Computed values

| crystal | case | functional | remark | C 1s core ionization energy (relative to the vacuum level of the surface with no adsorbate, calibrated using one experimental peak) [eV] |
|---|---|---|---|---|
| α-quartz SiO2(0001) with 9.7 geminal silanols per nm² | C atom (in C11H25HfN3; bonded to 3 H and N; 3.0 Å above the adsorbate-free surface's top heavy atom; one of 5 alike) of reacted HfCp(NMe2)3 (turned into C11H25HfN3 (with H2 from the slab, on O)), coverage 0.70 per nm² | HSE06 ΔSCF on r²SCAN+rVV10 geometries | its lab check passed, but had no case like this; other products may be lower | 291.88 |